DFT results

LiMo2O4 in P4122; r²SCAN+U; heat of formation: -2.0 eV per atom